At the vdW-DF2 level, MoWO4 (P-6m2) shows a directional harmonic mean hole mass ⟨1/m_h*⟩⁻¹ of 0.553 m0. According to DFT (LDA), Zr2Br5Cl3 (P1) (+2.4% (010) biaxial strain, out-of-plane dimension fixed) (remark: doubtful) has a directional harmonic mean hole mass ⟨1/m_h*⟩⁻¹ of 1.500 m0. At the RPBE level, Mg2C2O3Se3 (C2) (remark: doubtful) shows a directional harmonic mean hole mass ⟨1/m_h*⟩⁻¹ of 1.449 m0. According to DFT-PBE, a sheet of CrSBr has a directional harmonic mean hole mass ⟨1/m_h*⟩⁻¹ of 0.395 m0 and a maximum atom-resolved spin moment of 3.086 μB. According to DFT-PBE, Al2BiLaO6 (R32) has a directional harmonic mean hole mass ⟨1/m_h*⟩⁻¹ of 1.620 m0. At the GFN1-xTB (tight binding) level, Mo4S3Se5 (Pm) (uniaxial strain ∥ [100]: -0.5%) (remark: doubtful: it relaxed to a cell whose proportions differ from the given one's by over 8%) shows a directional harmonic mean hole mass ⟨1/m_h*⟩⁻¹ of 1.193 m0, an energy difference ΔE with respect to the unstrained lattice of 0.193 meV atom⁻¹ and a uniaxial stress σ (positive in tension) of -0.625 GPa. At the mBJ level, TiHfPb2O6 (Fm-3m) (uniaxial strain ∥ [110]: +1.2%) (remark: doubtful) shows a directional harmonic mean hole mass ⟨1/m_h*⟩⁻¹ of 0.555 m0. According to optB88-vdW, ScBN2 (Pmmn) (fixed AlBN2 cell) has a directional harmonic mean hole mass ⟨1/m_h*⟩⁻¹ of 0.755 m0. According to DFT-PBE, CdMgTe2 (R3m) ((0001) in-plane biaxial strain of -0.75%) has a directional harmonic mean hole mass ⟨1/m_h*⟩⁻¹ of 0.262 m0. According to DFT-PBEsol, barium calcium tantalate (P-3m1) (remark: doubtful) has a directional harmonic mean hole mass ⟨1/m_h*⟩⁻¹ of 1.339 m0. According to MS2, SnHf3O8 (P-43m) (remark: doubtful) has a directional harmonic mean hole mass ⟨1/m_h*⟩⁻¹ of 1.596 m0. According to TPSS, Zn5S4Se (Imm2) has a directional harmonic mean hole mass ⟨1/m_h*⟩⁻¹ of 0.395 m0.